harmonic transition-state theory on optB88-vdW//rev-vdW-DF2 run on the reaction AlI3* → AlI2* + I* on Al-terminated θ-CuAl2(001) precovered with 2.2 dmap per nm², 1.83 nm² cell, dmap: 1-dimethylamino-2-propoxide (remark: the same calculation in rev-vdW-DF2 missed its lab check on clean surfaces' barriers; the surface itself rearranges; may be too fast, as any rise to the separated fragments isn't counted) finished: log10(k_f/s⁻¹) at 200 °C = 11.1, log10(k_f/s⁻¹) at 300 °C = 11.4, log10(k_f/s⁻¹) at 400 °C = 11.6
harmonic transition-state theory on optB88-vdW//rev-vdW-DF2 run on CH₃CH* fragmentation step giving CH₃* + CH* on an Ir(100) slab (remark: the same calculation in rev-vdW-DF2 missed its lab check on barriers) finished: log10(k_f/s⁻¹) at 200 °C = 0.4, log10(k_f/s⁻¹) at 300 °C = 2.6, log10(k_f/s⁻¹) at 400 °C = 4.2, log10 of the reverse rate constant in s⁻¹ at 300 °C, per site at unit coverages = -1.4
harmonic transition-state theory on optB88-vdW//rev-vdW-DF2 run on the reaction Mo(CH2CHCH2)Cp(CO)2* → Mo(CH2CHCH2)(CO)2* + (Cp)* on Mo(110) precovered with 9.1 NH per nm², 1.75 nm² cell (remark: the same calculation in rev-vdW-DF2 missed its lab check on clean surfaces' barriers; the layer has a lower arrangement that the search missed; the layer rearranges into a higher form than its reference, and a lower one may exist; a lower path may have been missed; may be too fast, as any rise to the separated fragments isn't counted; DFT didn't follow the whole path) finished: log10(k_f/s⁻¹) at 200 °C = -14.7, log10(k_f/s⁻¹) at 300 °C = -9.7, log10(k_f/s⁻¹) at 400 °C = -6.1, decadic logarithm of the reactive sticking coefficient at 300 °C in the absence of blocking by the layer = -6.8
harmonic transition-state theory on RPBE//rev-vdW-DF2 run on the reaction Al(CH2CHCH2)(C2H5)* → Al(C2H5)* + CH2CHCH2* on Al-terminated Ni2Al3(10-11) (remark: the saddle has no imaginary mode on a rigid slab) finished: log10(k_f/s⁻¹) at 200 °C = 12.6, log10(k_f/s⁻¹) at 300 °C = 12.6, log10(k_f/s⁻¹) at 400 °C = 12.6, log10 of the reverse rate constant in s⁻¹ at 300 °C, per site at unit coverages = 6.2
harmonic transition-state theory on RPBE//rev-vdW-DF2 run on formation of AlF* and N(CH₃)₂* from Al(N(CH₃)₂)F* on the NiAl(100) surface terminated by aluminum finished: log10(k_f/s⁻¹) at 200 °C = 5.6, log10(k_f/s⁻¹) at 300 °C = 7.0, log10(k_f/s⁻¹) at 400 °C = 8.0, log10 of the reverse rate constant in s⁻¹ at 300 °C, per site at unit coverages = 4.4
harmonic transition-state theory on optB88-vdW//rev-vdW-DF2 run on reaction Ru(chd)(CO)3* → Ru(chd)(CO)2* + CO* on Ru(10-15) precovered with 5.9 CO per nm², 1.69 nm² cell, chd: 1,3-cyclohexadiene (remark: the same calculation in rev-vdW-DF2 missed its lab check on clean surfaces' barriers; may be too fast, as any rise to the separated fragments isn't counted) finished: log10(k_f/s⁻¹) at 200 °C = 11.5, log10(k_f/s⁻¹) at 300 °C = 11.8, log10(k_f/s⁻¹) at 400 °C = 12.0
harmonic transition-state theory on r2SCAN+rVV10//rev-vdW-DF2 run on CH₂CHCH₂* → CH₂CHCH* + H* elementary reaction on Si-terminated MnP-type RhSi ((011) facet, axes b < a < c) with an Cl precoverage of 6.3 per nm², 1.58 nm² cell (remark: the same calculation in rev-vdW-DF2 missed its lab check on clean surfaces' barriers; the barrier may be too low, as DFT didn't follow the whole path) finished: log10(k_f/s⁻¹) at 200 °C = 4.1, log10(k_f/s⁻¹) at 300 °C = 5.7, log10(k_f/s⁻¹) at 400 °C = 6.9, log10 of the reverse rate constant in s⁻¹ at 300 °C, per site at unit coverages = 2.2
harmonic transition-state theory on optB88-vdW//rev-vdW-DF2 run on dissociation of adsorbed Al(C₂H₅)₃ into adsorbed Al(C₂H₅)₂ and C₂H₅ on the Al/Sc-terminated Al₃Sc(111) surface bearing 2.5 cyclopentadienyl (Cp) per nm², 2.03 nm² cell (remark: the same calculation in rev-vdW-DF2 missed its lab check on clean surfaces' barriers; the surface itself rearranges; may be too fast, as any rise to the separated fragments isn't counted) finished: log10(k_f/s⁻¹) at 200 °C = 8.7, log10(k_f/s⁻¹) at 300 °C = 9.4, log10(k_f/s⁻¹) at 400 °C = 9.8
harmonic transition-state theory on rev-vdW-DF2 run on SiHCl₃(ads) → SiHCl₂(ads) + Cl(ads) on Si-terminated tetragonal MoSi₂(112), N(CH₃)₂-precovered at 4.0 nm⁻², 1.24 nm² cell (remark: this method missed its lab check on clean surfaces' barriers; the barrier may be too low, as DFT didn't follow the whole path) finished: log10(k_f/s⁻¹) at 200 °C = 2.3, log10(k_f/s⁻¹) at 300 °C = 4.3, log10(k_f/s⁻¹) at 400 °C = 5.6, log10 of the reverse rate constant in s⁻¹ at 300 °C, per site at unit coverages = 1.8, decadic logarithm of the reactive sticking coefficient at 300 °C in the absence of blocking by the layer = -9.4
harmonic transition-state theory on optB88-vdW//rev-vdW-DF2 run on the reaction SiH2Cl2* → SiHCl2* + H* on Ni-terminated δ-Ni2Si(100) (axes b < a < c) precovered with 2.9 CH2CHCH2 per nm², 1.05 nm² cell (remark: the same calculation in rev-vdW-DF2 missed its lab check on clean surfaces' barriers; the layer rearranges into a higher form than its reference, and a lower one may exist) finished: log10(k_f/s⁻¹) at 200 °C = 13.0, log10(k_f/s⁻¹) at 300 °C = 13.1, log10(k_f/s⁻¹) at 400 °C = 13.1, log10 of the reverse rate constant in s⁻¹ at 300 °C, per site at unit coverages = 11.7, decadic logarithm of the reactive sticking coefficient at 300 °C in the absence of blocking by the layer = 0.0
harmonic transition-state theory on optB88-vdW//rev-vdW-DF2 run on the reaction Si2Cl6* → SiCl2SiCl3* + Cl* on Si-terminated Mo3Si(110) precovered with 8.9 Si per nm², 1.35 nm² cell (remark: the same calculation in rev-vdW-DF2 missed its lab check on clean surfaces' barriers; the saddle is mainly another motion than the bond's breaking; may be too fast, as any rise to the separated fragments isn't counted) finished: log10(k_f/s⁻¹) at 200 °C = 6.4, log10(k_f/s⁻¹) at 300 °C = 7.4, log10(k_f/s⁻¹) at 400 °C = 8.1, reactive sticking coefficient at 300 °C (log10) = -3.2
harmonic transition-state theory on RPBE//rev-vdW-DF2 run on reaction Rh(C2H4)2(acac)* → Rh(C2H4)2* + acac* on Rh(111) precovered with 5.7 NH per nm², 1.57 nm² cell, acac: acetylacetonate (remark: the barrier may be far too high, as the path may not begin at the reactant's lowest pose; may be too fast, as any rise to the separated fragments isn't counted; the reactant is unbound in this method, so this means little) finished: log10(k_f/s⁻¹) at 200 °C = -16.0, log10(k_f/s⁻¹) at 300 °C = -11.2, log10(k_f/s⁻¹) at 400 °C = -7.8
harmonic transition-state theory on optB88-vdW//rev-vdW-DF2 run on the reaction CH2CCH* → CHCCH* + H* on N/Ti-terminated TiN(100) (remark: the same calculation in rev-vdW-DF2 missed its lab check on barriers) finished: log10(k_f/s⁻¹) at 200 °C = -6.7, log10(k_f/s⁻¹) at 300 °C = -3.3, log10(k_f/s⁻¹) at 400 °C = -0.9, log10 of the reverse rate constant in s⁻¹ at 300 °C, per site at unit coverages = 6.2
harmonic transition-state theory on r2SCAN+rVV10//rev-vdW-DF2 run on Zn(Me-amd)(C₂H₅)(ads) → Zn(Me-amd)(ads) + C₂H₅(ads) on Ni(111), Me-amd: N,N'-dimethylacetamidinate (remark: the same calculation in rev-vdW-DF2 missed its lab check on barriers; only an estimate, as no saddle converged) finished: log10(k_f/s⁻¹) at 200 °C = 5.9, log10(k_f/s⁻¹) at 300 °C = 7.1, log10(k_f/s⁻¹) at 400 °C = 7.9, log10 of the reverse rate constant in s⁻¹ at 300 °C, per site at unit coverages = 7.5, reactive sticking coefficient at 300 °C (log10) = 0.0
harmonic transition-state theory on optB88-vdW//rev-vdW-DF2 run on Hf(NH₃)I* → Hf(NH₃)* + I* on Hf/N-terminated HfN(100) (remark: the same calculation in rev-vdW-DF2 missed its lab check on barriers) finished: log10(k_f/s⁻¹) at 200 °C = 7.6, log10(k_f/s⁻¹) at 300 °C = 8.6, log10(k_f/s⁻¹) at 400 °C = 9.4
harmonic transition-state theory on optB88-vdW//rev-vdW-DF2 run on surface reaction Co(CO)₃(NO)(a) → Co(CO)₃(a) + NO(a) on Si-terminated CoSi₂(111) with N preadsorbed at 5.4 atoms nm⁻², 1.12 nm² cell (remark: the same calculation in rev-vdW-DF2 missed its lab check on clean surfaces' barriers; the surface itself rearranges; the layer rearranges into a higher form than its reference, and a lower one may exist; the layer has a lower arrangement that the search missed; the barrier may be too high, as the path starts above the reactants' lowest state; the saddle has no imaginary mode on a rigid slab; may include a further rebuilding of the surface; the layer is metastable) finished: log10(k_f/s⁻¹) at 200 °C = 3.3, log10(k_f/s⁻¹) at 300 °C = 4.9, log10(k_f/s⁻¹) at 400 °C = 5.9